Computed values

According to r²SCAN+rVV10, a Zr atom (in C11H24N3Zr; bonded to 3 N and 5 C, and to O of the surface) of reacted ZrCp(NMe2)3 (turned into C11H24N3Zr (with H from the slab, on O)) on amorphous SiO2 with 4.1 OH groups/nm² (surface coverage 0.69 nm⁻²) (remark: one small patch, and a learned potential made the glass; the surface is metastable, as it has a lower form; other products may be lower) has a d_min(Zr–N) of 2.04 Å, a longest Zr–N bond length of 2.58 Å, a d_min(Zr–C) of 2.53 Å, a longest Zr–C bond length of 2.60 Å, a length of the Zr-O bond to the substrate of 2.15 Å and a z coordinate relative to the highest non-hydrogen atom of the slab without adsorbate of 1.9 Å.